Calculated properties

At the r²SCAN level, Pd7Se4 [P21212] shows a formation energy of -0.3 eV per atom.
At the r²SCAN level, Fe3GaAl2 [No. 47] shows a formation energy of -0.2 eV per atom.
According to r²SCAN, kesterite Ag2ZnSiSe4 has a formation energy of -0.5 eV per atom.
Experimentally, NaReO4 (I41/a) has a formation enthalpy of -1057.1 kJ/mol (298 K). At the r²SCAN level, NaReO4 [I41/a] shows a formation energy of -2.0 eV per atom.
At the r²SCAN level, Sc3Fe2Si3 [No. 63] shows a formation energy of -0.7 eV per atom.
At the r2SCANh level, VMo2O6 [P42/mnm] shows a formation energy of -2.3 eV per atom.
At the r2SCAN+rVV10 level, Ag2I3Br [No. 2] shows a formation energy of -0.2 eV per atom.
At the r2SCAN+U level, KCaCuMg2V3O12 [No. 15] shows a formation energy of -2.6 eV per atom.
According to r2SCAN+rVV10, La2AlTe [No. 63] has a formation energy of -1.1 eV per atom.
According to r²SCAN, Y4Ni3Al [No. 25] has a formation energy of -0.4 eV per atom.
At the r²SCAN level, CaNbO4 [No. 2] shows a formation energy of -2.9 eV per atom.
Experimentally, GaN (P63mc) has a formation enthalpy of -160 kJ/mol. According to r2SCAN+rVV10, zinc-blende GaN [F-43m] has a formation energy of -0.7 eV per atom.
According to r²SCAN, KLaCu2As2 [No. 164] has a formation energy of -0.8 eV per atom.
At the r²SCAN level, Ti3Zn2N [No. 213] shows a formation energy of -0.8 eV per atom.
At the r²SCAN level, BaSrInSbO6 [No. 216] shows a formation energy of -2.4 eV per atom.
According to r²SCAN, Sc3TaN4 [No. 65] has a formation energy of -2.0 eV per atom.
According to r2SCAN+U+rVV10, CoHPO3·H2O [No. 29] has a formation energy of -1.5 eV per atom.
At the r2SCAN+U level, LiV3O3F7 [P1] shows a formation energy of -2.9 eV per atom.
At the r²SCAN level, Pr4Mg5Ge6 [No. 36] shows a formation energy of -0.7 eV per atom.
According to r²SCAN, ZrTi4Be5 [No. 123] has a formation energy of -0.1 eV per atom.
According to r²SCAN, ZrTi2N [No. 65] has a formation energy of -1.1 eV per atom.
At the r²SCAN level, Sc3MgCo2 [No. 166] shows a formation energy of 0.0 eV per atom.
As measured, CaHfO3 (Pnma) has a formation enthalpy of -433 kcal/mol, or -3.755 eV/atom (298 K). According to r2SCAN0, CaHfO3 [R3c] has a formation energy of -3.7 eV per atom.
At the r²SCAN level, Li5Zr3S8 [R-3m] shows a formation energy of -1.7 eV per atom.
According to r²SCAN, Sc3Ir2In3 [No. 189] has a formation energy of -0.8 eV per atom.
At the r²SCAN level, ZnTi4N3 [No. 194] shows a formation energy of -1.5 eV per atom.
At the r2SCAN+U level, Na2MgGeO4 [No. 13] shows a formation energy of -2.3 eV per atom.
At the r2SCAN+U+rVV10 level, FeSO3·3H2O [P21/c] shows a formation energy of -1.2 eV per atom.
At the r²SCAN level, testibiopalladite (PdSbTe) shows a formation energy of -0.4 eV per atom.
At the r²SCAN level, Fe7Rh [No. 229] shows a formation energy of -0.1 eV per atom.
According to r²SCAN, V5GaC2 [No. 71] has a formation energy of -0.5 eV per atom.
Experiment gives As (γ, yellow, cubic) a formation enthalpy of 3.5 kcal/mol, or 0.152 eV/atom (298 K). According to r2SCAN+rVV10, As [I-43m] has a formation energy of 0.2 eV per atom.